Formula & Space group & System & Functional & Remark & Result \\
\hline
As4S3O & P1 & +3% biaxial strain in the (001) plane & r2SCAN+D3(BJ) & - & a-axis lattice constant 5.664 angstrom; b-axis lattice constant 5.686 angstrom; lattice parameter c 6.463 angstrom; ρ$_{calc}$ 3.678 g cm⁻³; average nearest-neighbor distance 2.126 angstrom; smallest first-neighbour distance of sulfur 2.273 angstrom \\
HgSnF$_6$ & R$\bar{3}$ & - & DFT-r2SCAN & doubtful: two programs disagree under PBEsol & a-axis lattice constant 5.260 angstrom; lattice parameter c 15.24 angstrom \\
Ta$_3$Nb$_4$ & I4/mmm & - & DFT-r2SCAN & - & a-axis lattice constant 3.307 angstrom; lattice parameter c 23.09 angstrom; ρ$_{calc}$ 12.02 g cm⁻³; average nearest-neighbor distance 2.858 angstrom; smallest first-neighbour distance of niobium 2.851 angstrom; maximum first-shell Nb–neighbour separation r$_{max}$ 2.868 angstrom \\
Al4PAs2Sb & R3m & +2% uniaxial strain along [0001] & DFT-r2SCAN & - & a-axis lattice constant 4.048 angstrom; lattice parameter c 40.74 angstrom; ρ$_{calc}$ 3.537 g cm⁻³; average nearest-neighbor distance 2.470 angstrom; smallest first-neighbour distance of phosphorus 2.400 angstrom; maximum first-shell P–neighbour separation r$_{max}$ 2.452 angstrom \\
ZrTiCo$_2$Cu$_2$In$_2$ & P$\bar{4}$m2 & - & DFT-r2SCAN & - & a-axis lattice constant 4.378 angstrom; lattice parameter c 6.247 angstrom; ρ$_{calc}$ 8.512 g cm⁻³; average nearest-neighbor distance 2.660 angstrom; smallest first-neighbour distance of indium 2.631 angstrom; maximum first-shell In–neighbour separation r$_{max}$ 3.123 angstrom \\
Zr3STe5 & P3m1 & - & r2SCAN+rVV10 & - & a-axis lattice constant 3.932 angstrom; lattice parameter c 19.88 angstrom; ρ$_{calc}$ 5.888 g cm⁻³; average nearest-neighbor distance 2.829 angstrom \\
HfVI$_6$ & C2/m & (0001) biaxial strain, ε = -0.75% & r2SCAN+D3(BJ) & - & a-axis lattice constant 7.160 angstrom; b-axis lattice constant 12.40 angstrom; lattice parameter c 6.713 angstrom; ρ$_{calc}$ 5.521 g cm⁻³; average nearest-neighbor distance 2.827 angstrom; smallest first-neighbour distance of hafnium 2.840 angstrom \\
LuInF4 & C2/c & - & DFT-r2SCAN & - & a-axis lattice constant 13.57 angstrom; b-axis lattice constant 5.442 angstrom; lattice parameter c 6.016 angstrom; ρ$_{calc}$ 5.700 g cm⁻³; average nearest-neighbor distance 2.176 angstrom; β (conventional cell) 106.5 ° \\
AgMn$_2$InTe$_4$ & I$\bar{4}$2m & (001) biaxial strain, ε = +0.75% & DFT-HSE06 & - & a-axis lattice constant 6.517 angstrom; lattice parameter c 12.59 angstrom; ρ$_{calc}$ 5.235 g cm⁻³; average nearest-neighbor distance 2.778 angstrom; smallest first-neighbour distance of indium 2.808 angstrom; maximum first-shell In–neighbour separation r$_{max}$ 2.808 angstrom \\
Pt$_5$Cd & P4/mmm & - & DFT-r2SCAN & - & a-axis lattice constant 2.816 angstrom; lattice parameter c 11.96 angstrom; ρ$_{calc}$ 19.04 g cm⁻³; average nearest-neighbor distance 2.792 angstrom \\
Bi3O4Br & P4/mmm & - & DFT-r2SCAN & - & a-axis lattice constant 3.944 angstrom; lattice parameter c 9.361 angstrom; ρ$_{calc}$ 8.792 g cm⁻³; average nearest-neighbor distance 2.430 angstrom \\
Ag$_2$ZnSiSSe$_3$ & Cm & (100) biaxial strain, ε = -0.8% & DFT-HSE06 & - & a-axis lattice constant 7.759 angstrom; b-axis lattice constant 7.798 angstrom; lattice parameter c 7.224 angstrom; ρ$_{calc}$ 5.146 g cm⁻³; average nearest-neighbor distance 2.327 angstrom; smallest first-neighbour distance of selenium 2.282 angstrom \\
AuGaTe$_2$ & I$\bar{4}$2d & +2.4% uniaxial deformation along [110] & DFT-PBEsol & - & a-axis lattice constant 6.283 angstrom; lattice parameter c 12.05 angstrom; ρ$_{calc}$ 7.287 g cm⁻³; average nearest-neighbor distance 2.665 angstrom; smallest first-neighbour distance of gallium 2.652 angstrom; maximum first-shell Ga–neighbour separation r$_{max}$ 2.666 angstrom \\
Cu$_2$GeSTe$_2$ & Imm2 & +1.5% uniaxial deformation along [001] & DFT-r2SCAN & - & a-axis lattice constant 4.152 angstrom; b-axis lattice constant 12.21 angstrom; lattice parameter c 5.651 angstrom; ρ$_{calc}$ 5.648 g cm⁻³; average nearest-neighbor distance 2.389 angstrom; smallest first-neighbour distance of copper 2.266 angstrom \\
NBrCl & P-1 & - & HSE06+D3 & - & a-axis lattice constant 4.142 angstrom; b-axis lattice constant 6.671 angstrom; lattice parameter c 7.159 angstrom; ρ$_{calc}$ 2.399 g cm⁻³; average nearest-neighbor distance 1.948 angstrom; smallest first-neighbour distance of chlorine 2.371 angstrom \\
FrAuS & Cmcm & - & DFT-r2SCAN & - & a-axis lattice constant 5.364 angstrom; b-axis lattice constant 15.22 angstrom; lattice parameter c 5.807 angstrom; ρ$_{calc}$ 6.333 g cm⁻³; average nearest-neighbor distance 2.749 angstrom \\